Calculated properties

PBEsol ΔSCF on r2SCAN+rVV10 geometries predicts that a Si atom (in Cl4HOSi2; bonded to 3 Cl and Si) of the adsorbed product of the step O-Si(SiCl3)Cl2* + H2O → O-Si(SiCl3)Cl(OH)* + HCl (earlier: Si2Cl6 binds at O-H and loses Cl as HCl; SiCl3 = trichlorosilyl) on low-cristobalite SiO₂ (101) facet terminated by single silanols at 4.9/nm² (at a coverage of 0.61/nm²) (remark: its lab check passed, but had no case like this; the product may have lower forms) has a core-level Si 2p3/2 binding energy (from the vacuum level of the adsorbate-free surface, calibrated to one measured line) of 108.61 eV and a core-level Si 2p3/2 binding-energy shift (relative to the substrate's own line) of 0.20 eV.
PBEsol ΔSCF on r2SCAN+rVV10 geometries gives a surface Si atom (bonded to O and 2 Si, and to O of the adsorbate; 1.4 Å below the adsorbate-free surface's top heavy atom) beside reacted acetic acid (inserted into a surface Si-Si bond) on Si(100)-(2×1) with one OH and one H coadsorbed on each dimer in a non-alternating arrangement along the row (at a coverage of 0.85/nm²) (remark: other products may be lower) a core-level Si 2p3/2 binding energy (from the vacuum level of the adsorbate-free surface, calibrated to one measured line) of 105.22 eV and a core-level Si 2p3/2 binding-energy shift (relative to the substrate's own line) of 1.50 eV.
RPBE ΔSCF on r2SCAN+rVV10 geometries predicts that a Si atom (in SiH; bonded to H, and to 3 Ru of the surface) of reacted SiH2 (split into SiH (on Ru) and H (on Ru)) on bare Ru(0001) (coverage 0.99 per nm²) (remark: its lab check passed, but had no case like this; other products may be lower) has a core-level Si 2p3/2 binding energy (from the Fermi level, calibrated to one measured line) of 98.84 eV.
PBEsol ΔSCF on r2SCAN+rVV10 geometries predicts that a surface Si atom (bonded to 3 Co and 3 Si, and to O of the adsorbate; 0.1 Å below the adsorbate-free surface's top heavy atom) beside intact adsorbed iPrOH on clean Si-Co-Si trilayer-terminated CoSi₂(111) (at a coverage of 0.91/nm²) (remark: its lab check passed, but had no case like this) has a core-level Si 2p3/2 binding energy (from the Fermi level, calibrated to one measured line) of 99.82 eV and a core-level Si 2p3/2 binding-energy shift (relative to the substrate's own line) of 0.25 eV.